Computed values

r²SCAN+rVV10//rev-vdW-DF2 predicts that scission of surface-bound RhCl(PF<sub>3</sub>) into surface-bound RhCl and PF<sub>3</sub> on Rh(111) (remark: the same calculation in rev-vdW-DF2 missed its lab check; the slab's lower magnetic state isn't used) has an activation barrier from the adsorbed reactant of 0.50 eV.
rev-vdW-DF2 predicts that the reaction Ru(acac)2(CO)2* → Ru(CH3C(O)CHC(CH2)O)(acac)(CO)2* + H* on Ru(0001) precovered with 1.9 acac per nm² (1.59 nm² cell, acac: acetylacetonate) (remark: this method missed its lab check on clean surfaces' barriers) has an activation barrier from the adsorbed reactant of 0.22 eV and an energy of the transition state less that on the clean surface, both relative to the gas of 0.85 eV.
r²SCAN+rVV10//rev-vdW-DF2 predicts that the reaction SiH3N(CH3)2* → SiH2N(CH3)2* + H* on Si-terminated tetragonal MoSi2(112) (remark: the same calculation in rev-vdW-DF2 missed its lab check; the saddle has no imaginary mode on a rigid slab) has an activation barrier from the adsorbed reactant of 0.48 eV and an energy of the transition state relative to the gas-phase reactant of -0.90 eV.
r²SCAN+rVV10//rev-vdW-DF2 predicts that CH<sub>3</sub>CHNCH<sub>3</sub>(a) → CH<sub>3</sub>CNCH<sub>3</sub>(a) + H(a) on IrAl(110)-Al/Ir (remark: the same calculation in rev-vdW-DF2 missed its lab check) has an activation barrier from the adsorbed reactant of 0.43 eV and an energy of the transition state relative to the gas-phase reactant of -1.25 eV.
rev-vdW-DF2 gives the reaction NH3* → NH2* + H* on Mo/N-terminated β-Mo2N(001) (remark: this method missed its lab check; the program warned about an electronic state) an activation barrier from the adsorbed reactant of 1.12 eV.
rev-vdW-DF2 gives the reaction B2* → 2 B* on Al-terminated θ-CuAl2(001) (remark: this method missed its lab check; the saddle has no imaginary mode on a rigid slab; the surface itself rearranges; the barrier may be too low, as DFT didn't follow the whole path) an activation barrier from the adsorbed reactant of 0.94 eV.
r²SCAN+rVV10//rev-vdW-DF2 predicts that the reaction Si2H6* → 2 SiH3* on Mo(110) precovered with 10.7 Si per nm² (1.12 nm² cell) (remark: the same calculation in rev-vdW-DF2 missed its lab check on clean surfaces' barriers) has an activation barrier from the adsorbed reactant of 0.65 eV, a reverse activation barrier from the separately adsorbed products of 2.18 eV and an energy of the transition state relative to the gas-phase reactant of 0.25 eV.
RPBE//rev-vdW-DF2 gives the reaction SiClI2* → SiClI* + I* on Si-terminated ZrSi2(021) (axes c < a < b) an activation barrier from the adsorbed reactant of 0.25 eV.
rev-vdW-DF2 gives loss of the cyclo-CCHCHCHCH ligand from Ni(cyclo-CCHCHCHCH)(NO)* to the Ni(111) surface, leaving Ni(NO)* (remark: this method missed its lab check; a ligand is bound by another atom than usual; close to its periodic image, so may depend on the cell's size) an activation barrier from the adsorbed reactant of 1.22 eV.
r²SCAN+rVV10//rev-vdW-DF2 predicts that SiF<sub>3</sub>CH<sub>3</sub>(ads) → CH<sub>3</sub>(ads) + SiF<sub>3</sub>(ads) on C49-TiSi<sub>2</sub>(021) (Si termination, a < c < b) (remark: the same calculation in rev-vdW-DF2 missed its lab check) has an activation barrier from the adsorbed reactant of 1.93 eV and an energy of the transition state relative to the gas-phase reactant of 1.63 eV.
rev-vdW-DF2 predicts that the dissociation step *Al(CH<sub>3</sub>)<sub>2</sub>F → *Al(CH<sub>3</sub>)F + *CH<sub>3</sub> on the (110) facet of NiAl terminated by both Al and Ni (remark: this method missed its lab check) has an activation barrier from the adsorbed reactant of 0.26 eV and an energy of the transition state relative to the gas-phase reactant of -1.02 eV.
r²SCAN+rVV10//rev-vdW-DF2 gives the reaction cyclo[CCHCHCHCH]* → cyclo[CCCHCHCH]* + H* on Si-terminated TaSi2(10-12) (remark: the same calculation in rev-vdW-DF2 missed its lab check) an activation barrier from the adsorbed reactant of 1.00 eV.